DFT results

According to r²SCAN, an O atom (bonded to 2 In and 1 Ga at 1.85 to 2.13 Å) (the higher in coupling of 2 such) in amorphous InGaO_x (In/Ga = 1/1) (non-defective cell, melt-quench realization 8) (remark: such values missed their lab check; a learned potential made the glass) has a quadrupole coupling C_Q of ¹⁷O of 5.12 MHz and a field-gradient asymmetry η of 0.05.

According to HSE06 on r2SCAN geometries, an O atom (bonded to 2 Ga and 1 Zn at 1.85 to 1.99 Å) in amorphous GaZnO_x (Ga/Zn = 1/1) (non-defective cell, melt-quench realization 5) (remark: such values missed their lab check; a learned potential made the glass) has a quadrupole coupling C_Q of ¹⁷O of 5.23 MHz.

At the LAK on r2SCAN geometries level, an O atom (bonded to 3 Ga; 2.79 Å from the defect) at interstitial H (charge -1; as H on metal; nearest metals Ga at 1.5 Å, Zn at 2.2 Å, Ga at 2.7 Å, Ga at 3.2 Å and Zn at 3.7 Å) in amorphous GaZnO_x (Ga/Zn = 2/1) (remark: such values missed their lab check; a learned potential made the glass; usually not the lowest form at this charge) shows a quadrupole coupling C_Q of ¹⁷O of 5.17 MHz.

According to HSE06 on r2SCAN geometries, an O atom (bonded to 2 In and 1 Ga; 2.82 Å from the defect) at an O vacancy holding one H (charge -1; as H on metal; the missing O was bonded to 2 In and 2 Zn; nearest metals Zn at 1.9 Å, In at 2.2 Å, In at 2.3 Å, Zn at 2.3 Å and Zn at 3.0 Å) in non-crystalline In–Ga–Zn oxide with [In]:[Ga]:[Zn] = 3:1:1 (remark: such values missed their lab check; a learned potential made the glass; it may ionize in a larger cell; metals trap two of the electrons, and in HSE06 such forms are almost never as stable as charge +1) has a quadrupole coupling C_Q of ¹⁷O of 2.71 MHz.